Calculated properties

Sn2TeS6 (P-31m) | optB88-vdW | computed largest eigenvalue gap in the neighborhood of the Fermi level: 0.611 eV | computed highest occupied to lowest unoccupied eigenvalue gap: 0.611 eV
RbVBr3 (P6_3/mmc) | HSEsol | maximum local spin moment: 2.671 μB [lab value: ordered moment 1.53 μB (for V, neutron diffraction)]
ScPd5As (P4/mmm), arsenic-site gallium, 1 of 4 replaced | DFT-r2SCAN | mean density of states in a window of roughly ±0.4 eV centred on EF: 0.196 states/eV per atom
In3AlSb2As2 (Amm2) | PET-OMAD-S (machine-learned potential) | atomic volume: 29.9 Å^3/atom
Ir2Al3 (P-3m1), neutral aluminum-site vacancy (6-fold site), 45 atoms per supercell | DFT-r2SCAN | avg. 1NN radial relaxation around the defect (+ outward, − inward): -0.065 Å | greatest distance moved by any host atom: 0.067 Å
Hf2Mo2C3 (C2/m), (110) surface, 9.0 Å film | DFT-r2SCAN | vacuum work function: 2.91 eV
Y2Nb16C9 (C2/m), middle pair | DFT-PBEsol | mean density of states in a window of roughly ±0.4 eV centred on EF: 0.634 states/eV per atom
AgSnInSe3 (Cmcm) | DFT-HSE06 | computed lowest direct band-gap energy E_dir: 1.565 eV